Calculated properties

Crystal, Symmetry, System, Theory, Result
zinc-blende BeS, F4̄3m, In_Be, "the study of a defect (r2SCAN, against HSE06's band edges, with one trapped carrier's self-interaction removed)", defect formation energy at mid-gap under the most favorable growth conditions 1.17 eV
In3AlP4, P-43m, Ge on P's site, "the study of a defect (r2SCAN, against HSE06's band edges)", defect formation energy at mid-gap under the most favorable growth conditions 0.83 eV
Sr₂Cu₂ZnO₂S₂, I4/mmm, Vac_O, "the study of a defect (r2SCAN, against HSE06's band edges)", defect formation energy at mid-gap under the most favorable growth conditions 1.64 eV
TiSnO₄, Cmmm, Ni_Ti, "the study of a defect (r2SCAN, against HSE06's band edges)", defect formation energy at mid-gap under the most favorable growth conditions 1.61 eV
Ba₃Sc₄O₉, R3̄m, Brᵢ, "the study of a defect (r2SCAN, against HSE06's band edges)", defect formation energy at mid-gap under the most favorable growth conditions 5.05 eV
Ba₂Y₂O₅, C2/m, Cuᵢ, "the study of a defect (r2SCAN, against HSE06's band edges)", defect formation energy at mid-gap under the most favorable growth conditions 1.57 eV; interstitial E_f at EF = Eg/2 (elemental chemical potential) 1.57 eV
ZnAlPSe, R3m, C_P, "the study of a defect (r2SCAN, against HSE06's band edges)", defect formation energy at mid-gap under the most favorable growth conditions 1.21 eV
Bi₂ZrO₅, Pnma, Ag_Bi, "the study of a defect (r2SCAN, against HSE06's band edges, with one trapped carrier's self-interaction removed)", defect formation energy at mid-gap under the most favorable growth conditions 0.00 eV